Computed values

AgCr2S4 (space group C2/m) / r²SCAN (remark: elastically unstable) / elastic stiffness constant C11 65.1 GPa / elastic stiffness constant C12 42.6 GPa / elastic stiffness constant C13 53.7 GPa / elastic stiffness constant C22 132 GPa / elastic stiffness constant C23 55.9 GPa / elastic stiffness constant C33 117 GPa
Cu2Fe5(PO4)6 (space group P-1) / r2SCAN+U / elastic stiffness constant C11 297 GPa / elastic stiffness constant C12 89.7 GPa / elastic stiffness constant C13 69.4 GPa / elastic stiffness constant C22 204 GPa / elastic stiffness constant C23 72.2 GPa / elastic stiffness constant C33 165 GPa
CaNi5In (space group R-3m) / r²SCAN / elastic stiffness constant C11 200 GPa / elastic stiffness constant C12 104 GPa / elastic stiffness constant C13 76.1 GPa / elastic stiffness constant C33 238 GPa / elastic stiffness constant C44 53.5 GPa / elastic stiffness constant C14 -5.0 GPa
C16H14BN6Tl (space group P21) / r2SCAN+rVV10 / elastic stiffness constant C44 4.7 GPa / elastic stiffness constant C55 7.5 GPa / elastic stiffness constant C66 7.3 GPa / elastic stiffness constant C15 0.6 GPa / elastic stiffness constant C25 -2.2 GPa / elastic stiffness constant C35 -0.4 GPa
MgMn(CO3)2 (space group R-3) / r2SCAN+U / elastic stiffness constant C11 243 GPa / elastic stiffness constant C12 85.2 GPa / elastic stiffness constant C13 69.3 GPa / elastic stiffness constant C33 141 GPa / elastic stiffness constant C44 49.1 GPa / elastic stiffness constant C14 18.9 GPa
FeCoAs (space group P-62m) / r²SCAN / elastic stiffness constant C11 261 GPa / elastic stiffness constant C12 112 GPa / elastic stiffness constant C13 111 GPa / elastic stiffness constant C33 255 GPa / elastic stiffness constant C44 74.1 GPa
YNi2B2 (space group C2/c) / r²SCAN / elastic stiffness constant C11 322 GPa / elastic stiffness constant C12 119 GPa / elastic stiffness constant C13 95.4 GPa / elastic stiffness constant C22 213 GPa / elastic stiffness constant C23 156 GPa / elastic stiffness constant C33 293 GPa
CuNiFe4O8 (space group C2/m) / r2SCAN+U / elastic stiffness constant C11 279 GPa / elastic stiffness constant C12 145 GPa / elastic stiffness constant C13 144 GPa / elastic stiffness constant C22 324 GPa / elastic stiffness constant C23 130 GPa / elastic stiffness constant C33 307 GPa
Sr2ZnSbAs (space group Cmc21) / r2SCAN+rVV10 / elastic stiffness constant C11 110 GPa / elastic stiffness constant C12 28.8 GPa / elastic stiffness constant C13 17.7 GPa / elastic stiffness constant C22 71.6 GPa / elastic stiffness constant C23 18.4 GPa / elastic stiffness constant C33 63.0 GPa
La2AgAlS5 (space group Cmc21) / r²SCAN / elastic stiffness constant C44 21.1 GPa / elastic stiffness constant C55 42.6 GPa / elastic stiffness constant C66 32.7 GPa
Ca8AuZn2 (space group C2/m) / r²SCAN / elastic stiffness constant C11 36.3 GPa / elastic stiffness constant C12 17.5 GPa / elastic stiffness constant C13 18.9 GPa / elastic stiffness constant C22 43.3 GPa / elastic stiffness constant C23 19.9 GPa / elastic stiffness constant C33 42.3 GPa
MoIrSi (space group Pnma) / r²SCAN / elastic stiffness constant C11 382 GPa / elastic stiffness constant C12 206 GPa / elastic stiffness constant C13 187 GPa / elastic stiffness constant C22 430 GPa / elastic stiffness constant C23 188 GPa / elastic stiffness constant C33 513 GPa
Y2CoPt (space group Pmc21) / r²SCAN / elastic stiffness constant C44 31.3 GPa / elastic stiffness constant C55 38.9 GPa / elastic stiffness constant C66 36.1 GPa
C5H13KN2O9P2 (space group P-1) / r2SCAN+rVV10 / elastic stiffness constant C24 4.4 GPa / elastic stiffness constant C25 -0.4 GPa / elastic stiffness constant C26 2.8 GPa / elastic stiffness constant C34 -11.5 GPa / elastic stiffness constant C35 -3.1 GPa / elastic stiffness constant C36 -2.6 GPa
Mn3O5 (space group P-1) / r2SCAN+U / elastic stiffness constant C44 69.6 GPa / elastic stiffness constant C55 71.8 GPa / elastic stiffness constant C66 62.3 GPa / elastic stiffness constant C14 19.0 GPa / elastic stiffness constant C15 20.2 GPa / elastic stiffness constant C16 -7.5 GPa
Sc3Ru4Sb (space group R-3m) / r²SCAN / elastic stiffness constant C11 263 GPa / elastic stiffness constant C12 120 GPa / elastic stiffness constant C13 127 GPa / elastic stiffness constant C33 261 GPa / elastic stiffness constant C44 86.3 GPa / elastic stiffness constant C14 14.6 GPa